DFT results

compound  symmetry  method  CBM effective mass [m_0]
Mg5ZnS2Se3Te  Pm  LDA  0.17